Formula  Space group  Functional  Bulk modulus [GPa]
monoclinic NaBiSn<sub>2</sub>O<sub>6</sub>  #12  GGA-PBEsol  46
PtSe2  P21/c  rev-vdW-DF2  41
tetragonal Ag<sub>7</sub>Cu  #139  EAM (force field)  112
tetragonal NbCo<sub>3</sub>Si<sub>5</sub>  #119  GGA-PBEsol  193